Calculations on a surface Ru atom (bonded to 6 Al and 4 Ru, and to N of the adsorbate; 0.2 Å above the adsorbate-free surface's top heavy atom) beside intact adsorbed SiH3(NMe2) on bare RuAl(110) (coverage 1.00 per nm²) with r²SCAN ΔSCF on r²SCAN+rVV10 geometries (remark: its lab check passed, but had no case like this; at best metastable, as a reacted form is lower) yield a binding energy offset of the ruthenium 3d5/2 photoemission peak from the substrate's own peak of 0.22 eV, a ΔBE_initial(Ru 3d5/2) vs. substrate peak of 0.34 eV and a final-state (screening) contribution to the Ru 3d5/2 binding energy shift from the substrate line of -0.12 eV.

Calculations on a Ru atom (bonded to 10 C) of intact adsorbed (benzene)(1,3-cyclohexadiene)ruthenium on (2×2)-O_hcp/Ru(0001) at θ_O = 0.25 (at a coverage of 0.99/nm²) with RPBE ΔSCF on r²SCAN+rVV10 geometries (remark: not checked against measurements; less sure for a transition metal in a compound) yield a core-level Ru 3d5/2 binding-energy shift (relative to Ru bonded to 10 C in gaseous Ru(C6H6)(chd), after adding the adsorbate-free surface's work function) of -0.29 eV.